Calculated properties

Ca2SnSbO6 [P21/m]
functional: r²SCAN
R(450 nm): 7 %
R(550 nm): 13 %
R(633 nm): 23 %
R(650 nm): 23 %

Zn₅La₆Ca [Cmmm]
functional: r²SCAN
R(450 nm): 64 %
R(550 nm): 63 %
R(633 nm): 64 %
R(650 nm): 64 %

Ir₂HfCa [P4/mmm]
functional: r²SCAN
R(450 nm): 36 %
R(550 nm): 50 %
R(633 nm): 59 %
R(650 nm): 60 %

VZn2 [I4/mmm]
functional: r²SCAN
R(450 nm): 55 %
R(550 nm): 56 %
R(633 nm): 55 %
R(650 nm): 56 %

PtIrMo₂ [Pmm2]
functional: r²SCAN
R(450 nm): 61 %
R(550 nm): 59 %
R(633 nm): 56 %
R(650 nm): 55 %

Au₂Pt₃La [P6/mmm]
functional: r²SCAN
R(450 nm): 53 %
R(550 nm): 59 %
R(633 nm): 60 %
R(650 nm): 60 %

NiHf₆As₂ [P-62m]
functional: r²SCAN
R(450 nm): 48 %
R(550 nm): 49 %
R(633 nm): 58 %
R(650 nm): 58 %

AuTa₂Ti [P4mm]
functional: r²SCAN
R(450 nm): 48 %
R(550 nm): 53 %
R(633 nm): 55 %
R(650 nm): 56 %

MgPd3In2 [P-3m1]
functional: r²SCAN
R(450 nm): 31 %
R(550 nm): 49 %
R(633 nm): 78 %
R(650 nm): 82 %

SnNbScC [P-6m2]
functional: r²SCAN
R(450 nm): 44 %
R(550 nm): 52 %
R(633 nm): 52 %
R(650 nm): 53 %

In₂Ag₃La [Cmmm]
functional: r²SCAN
R(450 nm): 51 %
R(550 nm): 56 %
R(633 nm): 62 %
R(650 nm): 62 %

ZnRh₄B₃ [Pmmm]
functional: r²SCAN
R(450 nm): 41 %
R(550 nm): 45 %
R(633 nm): 48 %
R(650 nm): 49 %